Simulation summary

Crystal	Space group	Theory	Electron effective mass [mₑ]
Be3CdSTe3	R3m, No. 160	MS0	0.28
Zn4Hg2Se4TeS	Cm	HSE12	0.11